DFT results

Crystal  Symmetry  experimental value  Functional  Bulk modulus B0 [GPa]
orthorhombic GdFeO3  Pnma  bulk modulus = 182 GPa (GdFeO3-type perovskite, isothermal, from high-pressure compression)  r2SCAN, under hydrostatic pressure  173